At the PBEsol level, a (11-20)-oriented surface of ordered Ca₂NCl₀.₅I₀.₅ in R-3m (3.7 Å film) shows a calculated band gap of 1.20 eV. At the r2SCAN level, a (110)-oriented surface of Sc₂PtSn in P4/mmm (6.9 Å film) shows a ⟨d_NN⟩ of 2.854 Å, a separation of the film's two opposite outermost atomic planes of 4.880 Å and a shortest interatomic distance of 2.646 Å. At the HSE06 level, the neutral H self-interstitial (Hᵢ) in KBaCoH₆ in F-43m (36-atom cell, from the pure elements) (remark: doubtful: it includes the strain energy of another functional's geometry) shows an energy of formation of 1.40 eV. According to r2SCAN, As incorporated on the Te sublattice (As_Te) (site 2 of 2) in CaAl₂Te₄ in Cccm (1 in 16) has a substitutional energy of 1.67 eV. At the r2SCAN+SOC level, a (010)-oriented surface of TiMn₂Pt₃ in Cmmm (5.9 Å film) (remark: not the ground state; doubtful) shows a DOS within ~0.2 eV of E_F of 0.656 states/eV per atom, a largest single-site spin moment (m_max) of 4.293 Bohr magnetons and a highest atom-resolved orbital moment m_L in absolute value of 0.035 Bohr magnetons. At the r2SCAN level, Ga₅Al₂P₄Sb₃ in Cm shows a unit cell dimension a of 7.050 Å, a cell length b of 4.071 Å and a unit-cell edge length c of 23.50 Å. According to PET-OMat-S (machine-learned potential), Hf2Ni3 in Cmce has an elastic Debye temperature θ_D of 266.9 K. At the r2SCAN level, V3Fe4Ga in Pmmm (remark: doubtful) shows an aggregate compressional wave velocity V_P of 5.598 km/s, a polycrystalline transverse sound velocity of 3.264 km/s and an elastic Debye temperature θ_D of 462.7 K. According to mTASK, a (110)-oriented surface of ordered Hf₀.₅Ti₀.₅Ag in P4mm (9.4 Å film) has a calculated band gap of 0.00 eV. According to r2SCAN, the (001) surface of Ti2V2C3 in C2/m (14.8 Å film) (remark: doubtful) has a vacuum work function of 3.77 eV. At the vdW-DF3-opt2 level, a (110)-oriented surface of ordered Ga₀.₂Al₀.₈N in I4/m (4.6 Å film) shows an ionisation energy of 5.39 eV. According to PBEsol+DMFT, the (100) surface of Co2PtNi8 in C2/m (6.1 Å film) has a largest paramagnetic-state d-shell local moment at long times of 1.794 Bohr magnetons and a maximum short-time (τ = 0) d-shell moment of 1.938 Bohr magnetons.